{"compound": "Sb-doped 2H-WSe2 (P63/mmc, 6.25% of Se sites substituted, 2.0×10²¹ cm⁻³)", "system": "bulk layered crystal, periodic array of neutral dopants, at the undoped r2SCAN+rVV10 lattice, no spin-orbit coupling", "method": "TASK on r²SCAN+rVV10 geometries", "remark": "not checked against measurements", "share of the conduction band edge on Sb [%]": 2.8, "spin splitting of the conduction band edge (minority minus majority) [eV]": 0.052}